DFT results

| compound | case | theory | remark | final number of broken substrate bonds |
|---|---|---|---|---|
| (100) face of Si0.5Ge0.5 with a dimer reconstruction of 2×1 periodicity and one chemisorbed chlorine per dimer atom | one impact of a neutral 50 eV Ar atom, incident at 75° from the normal, on a line that passes 1.96 Å from Cl 2.0 Å above the top and 1.78 Å from Cl 1.9 Å above the top, slab at 0 K | r2SCAN molecular dynamics | not checked against measurements; one trajectory, not a mean | 0.00 |